We ran r2SCAN-D4//ωB97X-D3(BJ) on the gas-phase dissociative ionization e⁻ + RhCp(CO)(NCMe) → Rh(CO)(NCMe) + Cp⁺ + 2 e⁻ (NCMe: acetonitrile) (remark: not checked against measurements) and found that its thermochemical threshold at 0 K is 11.27 eV.
We ran r2SCAN+SOC + Boltzmann transport with a constant mean free path on C15 Rh₂La (cell and coordinates from the r²SCAN meta-GGA) (remark: the same calculation in r2SCAN missed its lab check) and found that its ordinary RH at 295 K (low-field limit, negative if electron-like) is 2.52 ×10⁻¹⁰ m³/C.